DFT results

PBEsol on rescaled r2SCAN geometries gives interstitial Br in NiSi in Pnma (Br takes a site of Si and pushes that atom out, under 1 bar each of HBr and H2, if no compound forms) (remark: not checked against measurements; the small cell strains the interstitial, raising its energy) a log10 of the solubility in Br atoms per host atom (100 °C) of -82.1, a log10 of the solubility in Br atoms per host atom (400 °C) of -47.8 and a log10 of the solubility in Br atoms per host atom (800 °C) of -31.9. RPBE on rescaled r2SCAN geometries predicts that the Brᵢ defect in wolfram in Pm3̄n, No. 223 (under 1 bar each of HBr and H2, if no compound forms) (remark: not checked against measurements) has a log10 of the solubility in Br atoms per host atom (100 °C) of -135.3, a log10 of the solubility in Br atoms per host atom (400 °C) of -77.6 and a log10 of the solubility in Br atoms per host atom (800 °C) of -50.8. PBEsol on rescaled r2SCAN geometries gives interstitial Br in Ni2Al3 in P-3m1 (Br takes a site of Ni and pushes that atom out, under 1 bar of Br2, if no compound forms) (remark: not checked against measurements; the lowest interstitial has a host atom off its site, which may take a high barrier to reach) a log10 of the solubility in Br atoms per host atom (100 °C) of -43.2, a log10 of the solubility in Br atoms per host atom (400 °C) of -25.8 and a log10 of the solubility in Br atoms per host atom (800 °C) of -17.6.